Calculated properties

crystal & space group & system & theory & remark & specific surface energy [J/m2] \\
\hline
PdHf7O16(001) & P1 & - & DFT (r2SCAN) & may be polar & 1.33 \\
Pb2CoTaO6(110) & Fm-3m & without spin polarization & DFT (r2SCAN) & may be polar & 2.46 \\